With r²SCAN+rVV10, we obtain for TiTlCsSe3 (C2/m) a formation energy of -1.18 eV/atom.
With DFT-r2SCAN, we obtain for Co2YB2 (C2/c) a formation energy of -0.45 eV/atom.
With DFT-r2SCAN, we obtain for Sc2K2As2O (I4/mmm) a formation energy of -1.73 eV/atom.
Calculations on YLaSbAs (R3m) with r²SCAN+rVV10 yield a formation energy of -1.62 eV/atom.
With DFT-r2SCAN, we obtain for K3CeF7 (Cm) a formation energy of -3.52 eV/atom.
Calculations on TlMgY (P-62m) with DFT-r2SCAN yield a formation energy of -0.45 eV/atom.
Calculations on PdNi3Ag3O8 (C2/m) with r²SCAN+U yield a formation energy of -0.71 eV/atom.
With DFT-r2SCAN, we obtain for Nb2TiHfC4 (P2/m) a formation energy of -0.84 eV/atom.
Calculations on ZrCdBi2O6 (R3) with DFT-r2SCAN yield a formation energy of -1.97 eV/atom.
Calculations on BeCdTe2 (P-4m2) with r²SCAN+rVV10 yield a formation energy of -0.43 eV/atom.
With r²SCAN+rVV10, we obtain for SrCaPI (R3m) a formation energy of -1.66 eV/atom.
With DFT-r2SCAN, we obtain for ZrTi2Ge (Cmcm) a formation energy of -0.62 eV/atom.
Calculations on Co6Nb3Ta4 (R-3m) with DFT-r2SCAN yield a formation energy of -0.10 eV/atom.
With DFT-r2SCAN, we obtain for Cr7Te8 (C2/m) a formation energy of -0.42 eV/atom.
With DFT-r2SCAN, we obtain for Ga2NiCe (Cmmm) a formation energy of -0.65 eV/atom.
Calculations on NaCa2LaSe4 (P2/m) with r²SCAN+rVV10 yield a formation energy of -2.15 eV/atom.